Calculated properties

PdTeI2 (P2_1/m), atomically thin sheet, 1 ML | PBEsol+DMFT | maximum long-time d-shell magnetic moment in the paramagnetic phase 0.000 Bohr magnetons | largest instantaneous d-electron local moment 0.712 Bohr magnetons
Rh2PtCuAl8 intermetallic (C222), neutral copper antisite on the platinum site (Cu_Pt), 48-atom cell, μi = μi(pure element) | PET-MAD-S 1.6 (machine-learned potential) | E_form 1.85 eV
B2 HfRu (Pm-3m), (110) surface, 18.1 Å film | PBEsol | vacuum work function 4.39 eV
plutonium rhodium silicide (PuRh2Si2) (I4/mmm), gallium on the silicon site (Ga_Si), on 1 of 10 sublattice sites | GAM (remark: not the ground state) | density of states N(E) averaged over approximately EF ± 0.4 eV 1.474 states/eV per atom | spin polarization around the Fermi energy 71.19 % | total spin magnetic moment of the cell 29.17 Bohr magnetons | maximum site-projected spin moment 5.334 Bohr magnetons
ZrO2, (110) film, about 7 Å thick | WC | conduction band minimum below the vacuum level 2.62 eV
Pd7Sn7Pb intermetallic (Pm) | r²SCAN | D_calc 9.682 g/cc | avg. NN distance rNN 2.730 Å | cell length a 5.618 Å | unit-cell parameter b 4.219 Å | cell parameter along the c axis 13.19 Å | β (conventional cell) 102.1 deg
rhodium nickel indium carbide (Rh2NiInC) (P4/mmm), neutral indium vacancy defect (Vac_In), 30-site supercell | PBEsol | density of states N(E) averaged over approximately EF ± 0.4 eV 0.488 states/eV per atom
cadmium arsenide (CdAs2) (P4_12_12), (100) face, film thickness 8.4 Å | HSE06 | conduction band minimum below the vacuum level 4.02 eV
Cd4Zn4Se7Te (Pm) | HSE06 | calculated max. energy gap near EF 1.576 eV | calculated HOMO-LUMO gap 1.576 eV
cesium gold bromide (Cs3Au2Br) (P4/mmm) | PBEsol | c13 10.03 GPa | c33 25.02 GPa | c44 9.81 GPa | Poisson's ratio (Voigt–Reuss–Hill average) 0.254 | speed of sound (longitudinal, polycrystalline) 2.035 km/s | polycrystalline shear wave velocity 1.169 km/s
PdCu6Zn intermetallic (P-6m2), manganese on the palladium site (Mn_Pd), on 1 of 6 sublattice sites | PET-OMat-S (machine-learned potential) | substitutional energy 0.66 eV
LaAl3O6 (C2/c), Y substituting for La, 1 in 4 | DD-RSH-CAM | calculated max. energy gap near EF 7.836 eV | calculated HOMO-LUMO gap 7.836 eV
LiAgAl2Sn2Se8 (Imm2) | vdW-DF-cx (remark: doubtful: it includes the strain energy of another functional's geometry) | alloy formation enthalpy from the Imma parent compounds AgAlSnSe4 and LiAlSnSe4 -0.740 meV atom⁻¹
AgCu7 intermetallic (P4/mmm), (110) face, film thickness 9.2 Å | BEEF-vdW (remark: doubtful: it includes the strain energy of another functional's geometry) | specific surface energy 1.18 J m-2
La2Pd6Ga intermetallic (C2/m) | r²SCAN | volume per atom 19.1 Å³/atom
lanthanum nickel copper silicide (LaNiCuSi2) (P4/nmm) | r²SCAN+rVV10 | E_f -0.71 eV/atom
CaNbIr2Al intermetallic (F222) | r²SCAN+SOC | density of states N(E) averaged over approximately EF ± 0.4 eV 0.654 states/eV per atom
Ta4NbW5 (P4/mmm) | HSE06 (remark: doubtful: it includes the strain energy of another functional's geometry) | E_f -0.08 eV/atom
NbPt4Pd2 intermetallic (C2/m), (100) face, film thickness 8.7 Å | HSE06 (remark: doubtful: it includes the strain energy of another functional's geometry) | specific surface energy 1.97 J m-2
BaSr3Sb2O (I4mm), F substituting for O, 1 in 5 | LDA | calculated max. energy gap near EF 0.944 eV | calculated HOMO-LUMO gap 0.000 eV
ZnSiO3 (Pnc2) | vdW-DF3-opt2 | average electron effective mass 0.32 m_e
sodium lanthanum chloride (Na3LaCl6) (R-3), (11-20) face, film thickness 7.0 Å | r²SCAN | calculated lowest direct bandgap 4.897 eV
Sr3In7Ga4 intermetallic (P-1), cadmium on the indium site (Cd_In) (5-fold site), on 1 of 14 sublattice sites | HSE06 | density of states N(E) averaged over approximately EF ± 0.4 eV 0.314 states/eV per atom
Ba3Sr3Ca intermetallic (P6_3/m) | r²SCAN | cell length a 11.52 Å | cell parameter along the c axis 7.106 Å
iron aluminum germanide (Fe2AlGe) (Fm-3m), silicon on the germanium site (Si_Ge), on 1 of 8 sublattice sites | r²SCAN+rVV10 | substitutional energy -1.05 eV
VIr8Ni2 intermetallic (C2/m) | PBEsol | lowest zone-centre optic mode frequency (negative when imaginary) 104.1 1/cm
NiB4 (R-3m), P substituting for B (7-fold site), 1 in 52 | HISS | density of states N(E) averaged over approximately EF ± 0.4 eV 0.100 states/eV per atom
silver mercury oxide (Ag2HgO4) (I4_1/a), cadmium on the silver site (Cd_Ag), on 1 of 8 sublattice sites | rVV10 | total spin magnetic moment of the cell 0.999 Bohr magnetons | maximum site-projected spin moment 0.154 Bohr magnetons
CsRbAuP (P21/m), Ba substituting for Rb, 1 in 8 | HSE06 | calculated max. energy gap near EF 1.216 eV | calculated HOMO-LUMO gap 0.000 eV
thallium zirconium selenide (Tl2ZrSe3) (P2_1/m) | PBEsol | bulk elastic modulus 33 GPa
Ti2MoGe2Si4 (C222), (001) face, film thickness 19.6 Å | PBEsol | vacuum work function 3.80 eV
Zr3GeO8 (I-42m), lanthanum on the zirconium site (La_Zr) (4-fold site), on 1 of 6 sublattice sites | r²SCAN | total spin magnetic moment of the cell 1 Bohr magnetons | maximum site-projected spin moment 0.120 Bohr magnetons